Computed values

r2SCAN run on AsFe₂Ni in I4̄, tetragonal finished: density of states within about 0.4 eV of the Fermi energy = 0.645 states/eV per atom, spin polarisation in the vicinity of the Fermi level = -48.19 %, largest on-site spin moment = 2.708 μB
SOGGA run on ordered Hf₁.₅Ti₁.₅Si₂ in Amm2, orthorhombic finished: density of states within about 0.4 eV of the Fermi energy = 0.683 states/eV per atom, enthalpy of mixing ΔH_mix from the P4/mbm end members Hf₃Si₂ and Ti₃Si₂ = 32.48 meV/atom
mBEEF run on C₃Cr₂Nb₂Si in P3m1, trigonal, Sn replacing Si (Sn_Si) (12-fold site), 25% Sn finished: density of states within about 0.4 eV of the Fermi energy = 0.410 states/eV per atom, spin polarisation in the vicinity of the Fermi level = 20.12 %, net spin magnetisation per cell = 17.63 μB, largest on-site spin moment = 2.454 μB
PBEsol run on Al₂CaZn₂ in Cmme, orthorhombic finished: density of states within about 0.4 eV of the Fermi energy = 0.345 states/eV per atom